First-principles data

Within r2SCAN+rVV10, monolayer GeS in the SnS structure (at +2% biaxial strain, in a form that is relaxed from a start with the two planes slid opposite ways, and the metals close together between the chalcogens, on the polar form's lattice) (remark: not checked against measurements) is found to have a ΔE vs. the polar structure of 35.02 meV per 4-atom cell. Within PBEsol, an SnS-type monolayer of Pb2STe (Pb and S above, Pb and Te below) (in a form with the polar displacement along the diagonal, on its own relaxed lattice) (remark: not checked against measurements) is found to have a ΔE vs. the polar structure of 8.99 meV per 4-atom cell.